DFT results

AuBr2 in P-1 was studied in r2SCAN+rVV10, where its computed least direct gap equals 1.01 eV and its computed band gap with spin-orbit coupling equals 0.70 eV. Pd9MgSb2 in P4/mmm was studied in r2SCAN meta-GGA, where its unscreened plasma energy of free electrons equals 2.36 eV, its plasmonic quality −ε1/ε2 at 633 nm equals 0.14, its sunlight absorbed by an opaque piece equals 36 %, its daylight through a 10 nm film equals 15 %, its width of hyperbolic range equals 0.00 eV and its mean interband ε2 from 800 to 2500 nm equals 51. Au2AlTe3 in Cc was studied in r2SCAN+rVV10, where its elastic constant (C11) equals 82.7 GPa, its elastic constant (C12) equals 49.3 GPa, its elastic constant (C13) equals 46.6 GPa, its elastic constant (C22) equals 86.9 GPa, its elastic constant (C23) equals 46.7 GPa and its elastic constant (C33) equals 85.4 GPa. Within r2SCAN meta-GGA, Al6RuFe5 in P2/m is found to have a plasma frequency of 2.57 eV, a rms Fermi velocity of 3.04 ×10⁵ m/s, a resistivity times mean free path of 24.8 ×10⁻¹⁶ Ω m², a lowest plasma frequency of 2.19 eV, a highest plasma frequency of 2.94 eV and a resistivity times mean free path along best axis of 20.5 ×10⁻¹⁶ Ω m². Within r2SCAN meta-GGA, LaBaGe in Cmcm is found to have a mean Bader basin volume (Ba) of 34.1 Å³, a mean Bader basin volume (La) of 33.4 Å³ and a mean Bader basin volume (Ge) of 43.5 Å³. BiYO4 in P2/c was studied in r2SCAN meta-GGA, where its hydrostatic bulk modulus equals 125 GPa. Within r2SCAN meta-GGA, Pt5PdMg6 in Cmmm is found to have a mean Bader charge (Mg) of 1.62 e, a mean Bader charge (Pd) of -1.19 e and a mean Bader charge (Pt) of -1.70 e. FeCl2F2 in Cmmm was studied in r2SCAN+U+rVV10, where its electrons per atom (filled shells, Fe 3d) equals 5.6, its band centre from the valence band top (filled shells, Fe 3d) equals -6.36 eV, its electrons per atom (filled shells, Cl 3p) equals 5.2, its band centre from the valence band top (filled shells, Cl 3p) equals -1.56 eV, its electrons per atom (filled shells, F 2p) equals 5.6 and its band centre from the valence band top (filled shells, F 2p) equals -4.09 eV.